DFT results

r2SCAN meta-GGA run on D011 nickel trialuminide, Zn_Ni defect, 1 in 8 finished: lattice parameter a = 6.561 Å, lattice constant b = 7.389 Å, unit cell dimension c = 4.807 Å, mean dopant–neighbour distance over the 9 closest atoms = 2.576 Å, relative change in mean atomic volume = 1.713 %
DFT (PBEsol) run on AuCo₃N in Pm3̄m, Mn_Au defect, 1 in 8 finished: lattice parameter a = 3.767 Å, mean dopant–neighbour distance over the 12 closest atoms = 2.600 Å, relative change in mean atomic volume = -0.803 %